DFT results

At the HSE06//r2SCAN+rVV10 level, HCl-covered Ge(111):H (one H atop each top-layer Ge atom, 3.2 adsorbed HCl per nm²) (cell area 1.25 nm²) (remark: a rebuilt layer, which a real surface needn't reach; r2SCAN+rVV10 missed its lab check on level shifts) shows a vacuum level shift relative to the unmodified surface, referenced to the electrostatic potential deep in the slab of 0.56 eV.

According to RPBE//r2SCAN+rVV10, the (10-10) surface of GaN, capped with one NH<sub>2</sub> per top-layer Ga and one H per top-layer N, in which 6.1 NH<sub>2</sub> per nm² have been replaced by F (cell area 0.99 nm²) has a vacuum level shift relative to the unmodified surface, referenced to the electrostatic potential deep in the slab of 2.52 eV.